Calculated properties

Crystal; Space group; Case; Functional; HSE06 Weiss constant from a fit to ordered spin states [K]
MgV2O5; Cmcm; transition: Néel; HSE06 fit to orders; -25
GdBO3; C2/c; transition: Néel; HSE06 fit to orders; -5
SrV2O5; Pmmn; transition: Néel; HSE06 fit to orders; -48
Mg2FeO2(BO3); Pbam; transition: Néel; HSE06 fit to orders; -10